First-principles data

According to r²SCAN+rVV10, LiNb2Se4 (space group P-3m1) has an energy of formation of -1.15 eV per atom.
According to r²SCAN+U, Mn7 O8 (space group P-42m) has a net moment of 0.20 μB per atom.